| Formula | Symmetry | Case | Functional | Remark | Quadrupolar coupling constant of ⁹¹Zr [MHz] |
|---|---|---|---|---|---|
| monoclinic ZrO2 | P21/c | Te on O's site, charge +1, spin 1/2, on the O site with 3 Zr at a mean 2.09 Å, about C1 symmetry, nucleus: Zr with 6 O at 2.04 to 2.31 Å and 1 Te at 2.71 Å, 2.71 Å from the atom with the most spin | DD-PBE0 on HSE06 geometries | this charge is never the stable one; the sign means little, as η is near 1 | 25.8 |